DFT results

| Compound | Space group | Case | Theory | Result |
|---|---|---|---|---|
| AlCNZr3 | No. 164 | - | r2SCAN+SOC | density of states N(E) averaged over approximately EF ± 0.4 eV 0.366 states/eV per atom |
| Cd3Hg3Se5Te | No. 156 | -0.5% biaxial strain in the (10-10) plane | r2SCAN | minimum optical phonon frequency ω_min at the Γ point (imaginary modes negative) 14.97 cm^-1 |
| CGaTi3 | No. 63 | -0.8% uniaxial strain along [001] | AM05 | density of states N(E) averaged over approximately EF ± 0.2 eV 0.701 states/eV per atom |
| In2MgSr | No. 225 | - | MACE-MPA-0 (machine-learned potential) | B0 31 GPa |